First-principles data

| Crystal | Case | Functional | Remark | Reaction enthalpy at 298 K [eV] |
|---|---|---|---|---|
| the reaction Ru(cymene)(chd)(g) + 69/4 O2(g) → Ru(s) + 16 CO2(g) + 17/2 H2(g) + 5/2 H2O(g) | chd: 1,3-cyclohexadiene, cymene: p-cymene | ωB97M-V with measured sublimation enthalpies | this method missed its lab check | -71.35 |
| reaction Mo(CH2CHCH2)Cp(CO)2(g) + 7 H2(g) → Mo(s) + CH2CCH2(g) + 2 CO(g) + 5 CH4(g) | - | ωB97M(2) with measured sublimation enthalpies | the same calculation in ωB97M-V missed its lab check | -2.60 |
| reaction 1/3 [CuCl]3(g) + 1/6 (CH3)3CNH2(g) → Cu(s) + 1/6 CH3CCH(g) + 1/6 HCN(g) + HCl(g) | - | ωB97M(2) with measured sublimation enthalpies | the same calculation in ωB97M-V missed its lab check | 0.90 |
| overall reaction Mo(N(CH3)2)4(g) + 2 SiH3CH3(g) → MoSi2(s) + 4 CH3NCH2(g) + 5 H2(g) + 2 CH3(g) | - | ωB97M-V with measured sublimation enthalpies and rev-vdW-DF2's formation energy of the solid | this method missed its lab check | 4.45 |
| reaction CoCp(CO)2(g) + Si2H6(g) → CoSi2(s) + CpH(g) + 2 CO(g) + 5/2 H2(g) | - | ωB97M(2) with measured sublimation enthalpies and rev-vdW-DF2's formation energy of the solid | the same calculation in ωB97M-V missed its lab check | 0.99 |
| reaction Ir(EtCp)(chd)(g) + 39/2 O3(g) → Ir(s) + C6H6(g) + 7 CO2(g) + 39/2 O2(g) + 11/2 H2O(g) | chd: 1,3-cyclohexadiene | CCSD(T) with measured sublimation enthalpies | - | -73.54 |
| the reaction RhF6(g) + B2H6(g) → Rh(s) + 2 BF3(g) + 3 H2(g) | - | CCSD(T) with measured sublimation enthalpies | - | -17.49 |
| reaction Ni(Me-amd)2(g) + 8 O3(g) → Ni(s) + 4 CO2(g) + 4 HCN(g) + 7 H2(g) + 8 O2(g) | Me-amd: N,N'-dimethylacetamidinate | ωB97M(2) with measured sublimation enthalpies | the same calculation in ωB97M-V missed its lab check | -26.02 |
| conversion of 5 gaseous MoI4, 3 gaseous SiHCl3 and 3 gaseous H2 into solid Mo5Si3, 10 gaseous I2 and 9 gaseous HCl | - | CCSD(T) with measured sublimation enthalpies and rev-vdW-DF2's formation energy of the solid | - | 5.60 |
| the reaction Ti(CH3)Cl3(g) + 2 SiH3N(CH3)2(g) → TiSi2(s) + 2 CH3NCH2(g) + 2 H2(g) + CH4(g) + 3 HCl(g) | - | CCSD(T) with measured sublimation enthalpies and rev-vdW-DF2's formation energy of the solid | - | 3.06 |
| the reaction Ni(CO)4(g) + Al(CH3)3(g) → NiAl(s) + 4 CO(g) + 3 CH3(g) | - | ωB97M(2) with measured sublimation enthalpies and rev-vdW-DF2's formation energy of the solid | the same calculation in ωB97M-V missed its lab check | 7.99 |
| reaction Cu(hfac)(vtms)(g) + 2 Al(C2H5)3(g) → CuAl2(s) + vtms(g) + 3/5 CHCCHCCF2(g) + 6 C2H4(g) + 2 CO(g) + 1/2 H2(g) + 24/5 HF(g) | hfac: hexafluoroacetylacetonate, vtms: vinyltrimethylsilane, SiC5H12 | CCSD(T) with measured sublimation enthalpies and rev-vdW-DF2's formation energy of the solid | - | 5.57 |
| reaction Pt(CH3)2(cod)(g) + 45/4 O2(g) → Pt(s) + 10 CO2(g) + 13/2 H2(g) + 5/2 H2O(g) | cod: 1,5-cyclooctadiene | CCSD(T) with measured sublimation enthalpies | - | -48.05 |
| W(C6H6)2(g) + 6 O2(g) → W(s) + C6H6(g) + 6 CO2(g) + 3 H2(g) | - | CCSD(T) with measured sublimation enthalpies | - | -27.38 |
| reaction 2 Ni(CH2CHCH2)2(g) + 13/2 [AlH(CH3)2]2(g) → Ni2Al3(s) + 4 Al(CH2CHCH2)(CH3)2(g) + 6 Al(CH3)3(g) + 13/2 H2(g) | - | ωB97M-V with measured sublimation enthalpies and rev-vdW-DF2's formation energy of the solid | this method missed its lab check | -2.02 |
| reaction 1/2 [CoCl2]2(g) + 2/3 SiH3CH3(g) → Co(s) + 2/3 SiCl3CH3(g) + H2(g) | - | ωB97M(2) with measured sublimation enthalpies | the same calculation in ωB97M-V missed its lab check | -1.90 |